First-principles data

At the Boltzmann equation in r²SCAN level, Zn2GeON2 (I-4m2) (temperature: 300, grain: 20) shows a directionally averaged lattice thermal conductivity κ_L at 300 K from the r2SCAN phonon BTE of 51.73 W/m·K, a smallest eigenvalue of the κ_L tensor at 300 K (r2SCAN-BTE) of 42.20 W/m·K, a max/min LTC anisotropy at 300 K (DFT-r2SCAN + BTE) of 1.34, a mean relative phonon linewidth at 300 K (BTE, r2SCAN) of 0.60 %, an off-diagonal fraction κ_OD/κ_L at 300 K (BTE, r2SCAN) of 0.27 % and a direction-averaged κ_L (r2SCAN, 300 K, 20 nm grains) of 9.2 W/m·K.
At the Boltzmann equation in r²SCAN+rVV10 level, tetragonal MgCd2As2 (I41/acd, tetragonal) (temperature: 300) shows a directionally averaged lattice thermal conductivity κ_L at 300 K from the r2SCAN phonon BTE of 0.83 W/m·K, a smallest eigenvalue of the κ_L tensor at 300 K (r2SCAN-BTE) of 0.82 W/m·K, a max/min LTC anisotropy at 300 K (DFT-r2SCAN + BTE) of 1.02, a mode-averaged phonon linewidth normalized by frequency at 300 K in r2SCAN with van der Waals corrections of 5.9 % and a relative coherence contribution to the lattice thermal conductivity at 300 K (dispersion-corrected r2SCAN) of 31 %.
According to Boltzmann equation in r²SCAN+rVV10, cubic AcP (Fm-3m, cubic) (temperature: 300) has a directionally averaged lattice thermal conductivity κ_L at 300 K from the r2SCAN phonon BTE of 12.68 W/m·K, a smallest eigenvalue of the κ_L tensor at 300 K (r2SCAN-BTE) of 12.68 W/m·K, a max/min LTC anisotropy at 300 K (DFT-r2SCAN + BTE) of 1.00, a mean relative phonon linewidth at 300 K (BTE, r2SCAN) of 1.95 % and an off-diagonal fraction κ_OD/κ_L at 300 K (BTE, r2SCAN) of 0.42 %.
According to Boltzmann equation in r²SCAN, MgSnSb2 (I-42d) (temperature: 300) has a directionally averaged lattice thermal conductivity κ_L at 300 K from the r2SCAN phonon BTE of 9.72 W/m·K, a smallest eigenvalue of the κ_L tensor at 300 K (r2SCAN-BTE) of 9.58 W/m·K, a max/min LTC anisotropy at 300 K (DFT-r2SCAN + BTE) of 1.04, a mean relative phonon linewidth at 300 K (BTE, r2SCAN) of 0.89 % and an off-diagonal fraction κ_OD/κ_L at 300 K (BTE, r2SCAN) of 0.80 %.
According to Boltzmann equation in r²SCAN, calcite-type InBO3 (temperature: 300) has a directionally averaged lattice thermal conductivity κ_L at 300 K from the r2SCAN phonon BTE of 16.66 W/m·K, a lowest directional κ_L at 300 K (r2SCAN) of 16.6 W/m·K, a max/min LTC anisotropy at 300 K (DFT-r2SCAN + BTE) of 1.01, a mean relative phonon linewidth at 300 K (BTE, r2SCAN) of 1.06 % and an off-diagonal fraction κ_OD/κ_L at 300 K (BTE, r2SCAN) of 1.68 %.
At the Boltzmann equation in r²SCAN level, orthorhombic Be2BO2(BO3) (Ima2, orthorhombic) (temperature: 300) shows a directionally averaged lattice thermal conductivity κ_L at 300 K from the r2SCAN phonon BTE of 19.08 W/m·K, a lowest directional κ_L at 300 K (r2SCAN) of 9.80 W/m·K, a max/min LTC anisotropy at 300 K (DFT-r2SCAN + BTE) of 2.89, a mean relative phonon linewidth at 300 K (BTE, r2SCAN) of 1.51 % and an off-diagonal fraction κ_OD/κ_L at 300 K (BTE, r2SCAN) of 2.41 %.
According to Boltzmann equation in r²SCAN, trigonal LiGaAs (P-3m1, trigonal) (temperature: 300) has a directionally averaged lattice thermal conductivity κ_L at 300 K from the r2SCAN phonon BTE of 8.39 W/m·K, a lowest directional κ_L at 300 K (r2SCAN) of 8.23 W/m·K, a lattice thermal conductivity anisotropy κ_max/κ_min at 300 K (r2SCAN) of 1.1, an average frequency-normalised phonon broadening at 300 K at the r2SCAN level of 1.9 % and an off-diagonal fraction κ_OD/κ_L at 300 K (BTE, r2SCAN) of 1.60 %.
According to Boltzmann equation in r²SCAN, trigonal Li2V3Se4 (P-3m1, trigonal) (temperature: 300) (remark: without scattering by spins) has a directionally averaged lattice thermal conductivity κ_L at 300 K from the r2SCAN phonon BTE of 7.39 W/m·K, a lowest directional κ_L at 300 K (r2SCAN) of 6.12 W/m·K and a lattice thermal conductivity anisotropy κ_max/κ_min at 300 K (r2SCAN) of 1.3.
At the Boltzmann equation in r²SCAN level, orthorhombic Mg4ZrN4 (Cmcm, orthorhombic) (temperature: 300) shows a directionally averaged lattice thermal conductivity κ_L at 300 K from the r2SCAN phonon BTE of 19.06 W/m·K, a smallest eigenvalue of the κ_L tensor at 300 K (r2SCAN-BTE) of 16.35 W/m·K, a max/min LTC anisotropy at 300 K (DFT-r2SCAN + BTE) of 1.34, an average frequency-normalised phonon broadening at 300 K at the r2SCAN level of 1.0 % and an off-diagonal fraction κ_OD/κ_L at 300 K (BTE, r2SCAN) of 2.35 %.
According to Boltzmann equation in r²SCAN, HgBe2Te3 (Fdd2) (temperature: 300) has a directionally averaged lattice thermal conductivity κ_L at 300 K from the r2SCAN phonon BTE of 2.32 W/m·K, a mean relative phonon linewidth at 300 K (BTE, r2SCAN) of 1.39 % and an off-diagonal fraction κ_OD/κ_L at 300 K (BTE, r2SCAN) of 6.94 %.
According to Boltzmann equation in r²SCAN+rVV10, In2Te4S (P-1) (temperature: 300) has a directionally averaged lattice thermal conductivity κ_L at 300 K from the r2SCAN phonon BTE of 1.46 W/m·K, a smallest eigenvalue of the κ_L tensor at 300 K (r2SCAN-BTE) of 0.53 W/m·K, a max/min LTC anisotropy at 300 K (DFT-r2SCAN + BTE) of 5.58, a mean relative phonon linewidth at 300 K (BTE, r2SCAN) of 2.90 % and an off-diagonal fraction κ_OD/κ_L at 300 K (BTE, r2SCAN) of 7.00 %.
According to Boltzmann equation in r²SCAN+rVV10, cubic HgCd3Se4 (P-43m, cubic) (temperature: 300) has a directionally averaged lattice thermal conductivity κ_L at 300 K from the r2SCAN phonon BTE of 1.18 W/m·K, a smallest eigenvalue of the κ_L tensor at 300 K (r2SCAN-BTE) of 1.18 W/m·K, a max/min LTC anisotropy at 300 K (DFT-r2SCAN + BTE) of 1.00, a mode-averaged phonon linewidth normalized by frequency at 300 K in r2SCAN with van der Waals corrections of 3.4 % and an off-diagonal fraction κ_OD/κ_L at 300 K (BTE, r2SCAN) of 8.85 %.
At the Boltzmann equation in r²SCAN level, K2InGaSn4 (Cc) (temperature: 300) shows a directionally averaged lattice thermal conductivity κ_L at 300 K from the r2SCAN phonon BTE of 1.21 W/m·K, a smallest eigenvalue of the κ_L tensor at 300 K (r2SCAN-BTE) of 1.11 W/m·K, a max/min LTC anisotropy at 300 K (DFT-r2SCAN + BTE) of 1.20, a mean relative phonon linewidth at 300 K (BTE, r2SCAN) of 2.80 % and an off-diagonal fraction κ_OD/κ_L at 300 K (BTE, r2SCAN) of 12.83 %.
According to Boltzmann equation in r²SCAN, orthorhombic GeSiO4 (Cmmm, orthorhombic) (temperature: 300, grain: 20) has a directionally averaged lattice thermal conductivity κ_L at 300 K from the r2SCAN phonon BTE of 52.57 W/m·K, a smallest eigenvalue of the κ_L tensor at 300 K (r2SCAN-BTE) of 41.32 W/m·K, a max/min LTC anisotropy at 300 K (DFT-r2SCAN + BTE) of 1.66, a mean relative phonon linewidth at 300 K (BTE, r2SCAN) of 0.69 %, an off-diagonal fraction κ_OD/κ_L at 300 K (BTE, r2SCAN) of 0.68 % and a direction-averaged κ_L (r2SCAN, 300 K, 20 nm grains) of 15.1 W/m·K.
At the Boltzmann equation in r²SCAN+rVV10 level, orthorhombic NaGaBiSb3 (Pnma, orthorhombic) (temperature: 300) shows a directionally averaged lattice thermal conductivity κ_L at 300 K from the r2SCAN phonon BTE of 0.74 W/m·K, a smallest eigenvalue of the κ_L tensor at 300 K (r2SCAN-BTE) of 0.38 W/m·K, a max/min LTC anisotropy at 300 K (DFT-r2SCAN + BTE) of 3.72, a mean relative phonon linewidth at 300 K (BTE, r2SCAN) of 3.46 % and an off-diagonal fraction κ_OD/κ_L at 300 K (BTE, r2SCAN) of 12.10 %.
According to Boltzmann equation in r²SCAN, B2PN (I-42d) (temperature: 300, grain: 20) has a directionally averaged lattice thermal conductivity κ_L at 300 K from the r2SCAN phonon BTE of 178.57 W/m·K, a smallest eigenvalue of the κ_L tensor at 300 K (r2SCAN-BTE) of 165.48 W/m·K, a max/min LTC anisotropy at 300 K (DFT-r2SCAN + BTE) of 1.12, a mean relative phonon linewidth at 300 K (BTE, r2SCAN) of 0.16 %, an off-diagonal fraction κ_OD/κ_L at 300 K (BTE, r2SCAN) of 0.23 % and a direction-averaged κ_L (r2SCAN, 300 K, 20 nm grains) of 23.1 W/m·K.